Formula	Space group	Theory	Remark	Excess enthalpy over a mechanical mixture of P6/mmm YB₂ and P6/mmm YC₂ [meV atom⁻¹]
YBC	P6̄m2, #187	RPA@r2SCAN	doubtful: the cell and its end members may not have kept one structure	-108.8